Calculated properties

ωB97M-V//ωB97X-D3(BJ) predicts that the gas-phase dissociation InMeEt⁻ → InEt + CH3⁻ (remark: not checked against measurements) has a fragmentation energy at 0 K of 2.38 eV.